{"compound": "t-Hf0.5Zr0.5O2 (112) slab in vacuum (P42/nmc, 8 cation layers)", "system": "indexed on a 3.6 × 3.6 × 5.2 Å cell, Hf and Zr in alternate planes, with 5 H2O taken up on each face per 37 Å² cell", "method": "PBEsol on r2SCAN+rVV10 geometries", "remark": "not checked against measurements; it may have no barrier to the lower form; only metastable", "energy with respect to the bulk monoclinic (P21/c) phase and isolated H2O at 0 K [meV per cation]": -143.5}